First-principles data

Calculations on Heusler LuNi<sub>2</sub>Sn (Fm-3m, no. 225) (lattice parameters set to UNi<sub>2</sub>Sn values) with DFT-LDA yield an electronic density of states near the Fermi level (within about 0.2 eV) of 0.647 states/eV per atom, an average v<sub>F</sub> of 4.006 10⁵ m/s and a max. atomic spin moment m<sub>s</sub> of 0.000 μ_B.

Calculations on YNiPb<sub>2</sub> (Cmcm, no. 63) with revTPSS yield an electronic density of states near the Fermi level (within about 0.2 eV) of 0.494 states/eV per atom.

Calculations on CrNi<sub>6</sub>Sb (P4/mmm, no. 123) (-0.8% uniaxial deformation along [110]) with r2SCAN meta-GGA yield an electronic density of states near the Fermi level (within about 0.2 eV) of 0.890 states/eV per atom, a spin polarization around the Fermi energy of 36.09 % and a max. atomic spin moment m<sub>s</sub> of 2.582 μ_B.

Calculations on NiCu3Al (I4mm) with GGA-PBEsol yield an electronic density of states near the Fermi level (within about 0.2 eV) of 0.443 states/eV per atom.